| compound | symmetry | case | method | calculated energy band gap [eV] | experiment |
|---|---|---|---|---|---|
| Zr2PdZn2 | P4/mbm | (100) surface, 10.0 Å film | HSE06 | 0.00 | - |
| Pd8SbSe2 | C2/m | (100) surface, 20.9 Å film | HISS | 0.00 | - |
| NiAs-type titanium(II) selenide | - | (11-20) slab, d_slab = 10.1 Å | HSE06 | 0.00 | - |
| tetragonal Al3PdSr | I4mm, tetragonal | (100) slab, d_slab = 13.0 Å | optB86b-vdW | 0.00 | - |
| monoclinic BiCaO2Cl | P21/m, monoclinic | (001) slab, d_slab = 14.9 Å | HSE06 | 4.70 | - |
| orthorhombic NbCuK2Se4 | Fddd, orthorhombic | (010) slab, d_slab = 16.7 Å | HSE06 | 1.96 | - |
| tetragonal GeSc2Te4 | I-4m2, tetragonal | (100) slab, d_slab = 14.6 Å | HSEsol | 1.14 | - |
| CdF2 | P42/mnm | (110) surface, 14.5 Å film | HSE06 | 4.47 | bulk CdF2 (Fm-3m): band gap 8.0 eV (approximate value) |
| monoclinic InYBi2O6 | Pc, monoclinic | - | PBEsol | 2.94 | - |
| cubic Rh6Sc2B | Fm-3m, cubic | (111) slab, d_slab = 13.7 Å | HSEsol | 0.00 | - |
| Ti4Ga5Sn | P4/m | - | HSE06 | 0.00 | - |
| GdBiS3 | Cm | - | HSE06 | 2.78 | - |
| orthorhombic In4AgCuAs2Te4 | C222, orthorhombic | - | HSE06 | 0.50 | - |
| monoclinic Bi2AgF8 | C2/m, monoclinic | (110) slab, d_slab = 10.5 Å | LDA | 0.00 | - |
| Hf4NiSi | P4/mcc | (101) surface, 8.0 Å film | HSE06 | 0.00 | - |
| KMoPO5Cl | P4/nmm | (100) surface, 6.4 Å film | HISS | 4.18 | - |